DFT results

crystal, space group, experimental value, functional, E_f [eV per atom]
trigonal Ca2Ga2Se2S3, P-3m1, -, r²SCAN+rVV10, -1.5
rhombohedral Pa2O2Se2S, R-3m, -, r²SCAN+rVV10, -2.5
monoclinic Na8AuHg2, C2/m, -, DFT (r2SCAN), -0.2
monoclinic Y6SnSe5, C2/m, -, r²SCAN+rVV10, -1.9
orthorhombic Na3PuO4, Cmmm, -, DFT (r2SCAN), -2.4
SrFe2(PO4)2·2H2O, C2/m, -, r²SCAN+U, -2.1
monoclinic CuTe, C2/m, CuTe (Pmmn): formation enthalpy = -6 kcal/mol (298 K), DFT (r2SCAN), -0.1
orthorhombic Na2MgScF7, Imma, -, DFT (r2SCAN), -3.7
Hf4NiPt3, Pm, -, DFT (r2SCAN), -1.0
hexagonal YScCu, P-62m, -, DFT (r2SCAN), -0.2
triclinic C14H13BrO3, P-1, -, r²SCAN+rVV10, -0.2
monoclinic RbUI4, C2/m, -, r²SCAN+rVV10, -1.3
monoclinic LaY5Se6, C2/m, -, DFT (r2SCAN), -2.0
monoclinic RhCu2Zn6, C2/m, -, DFT (r2SCAN), -0.2
monoclinic Ca3Pd4In7, C2/m, -, DFT (r2SCAN), -0.7
Sc4Au3Al, R-3m, -, DFT (r2SCAN), -0.8
orthorhombic ScAlB4, Pbam, -, DFT (r2SCAN), -0.5
ScTiAs, I4/mmm, -, DFT (r2SCAN), -1.1
trigonal Gd2Pd3PtSn2, P3m1, -, DFT (r2SCAN), -0.9
Cu3B7O13Br, F-43c, -, DFT (r2SCAN), -2.1
orthorhombic Y2Cu5Al5, Pmmm, -, DFT (r2SCAN), -0.5
orthorhombic Rb2RhSe2, Immm, -, r²SCAN+rVV10, -0.9
Rh2SnBi, Pmc21, -, DFT (r2SCAN), -0.3
tetragonal Ca5Ge3F, I4/mcm, -, DFT (r2SCAN), -1.3
Zn3MnSe4, P-43m, -, DFT (r2SCAN), -0.9
orthorhombic K2SrCdP2, Pmc21, -, r²SCAN+rVV10, -0.7
orthorhombic TiPd3Au4, Immm, -, DFT (r2SCAN), -0.3
K3Pr2AcSe6, C2/m, -, r²SCAN+rVV10, -2.0
rhombohedral SrCa2Ag2Sn2, R-3m, -, DFT (r2SCAN), -0.6
tetragonal VZn2Ga, P4/mmm, -, DFT (r2SCAN), -0.2
triclinic SmCo(SeO3)2Cl, P-1, -, r²SCAN+U, -1.8
monoclinic Y4PdBi, P21/m, -, DFT (r2SCAN), -0.6